Calculated properties

- NiSi3P4 (I-42m), (102) slab, NiSi3P4 termination above NiSi3P4, from the bulk band edges: r2SCAN electron affinity 4.71 eV
- CaLaAgTe3 (P21/m), Te vacancy, site 2e at 0.75 0.25 1.0: DD-RSH-CAM (remark: further charges may be stable) transition level above valence band (+2/+1) 0.68 eV, transition level below conduction band (+2/+1) 0.69 eV, transition level above valence band (+1/0) 0.78 eV, transition level below conduction band (+1/0) 0.60 eV
- tetradymite-type Bi2Te2Se (R-3m), Bi vacancy: r2SCAN+rVV10 with HSE06 band edges transition level above valence band (+1/-3) 0.34 eV, transition level below conduction band (+1/-3) 0.37 eV
- monoclinic Ba2CoSi2O7: r2SCAN+U formation energy -3.00 eV/atom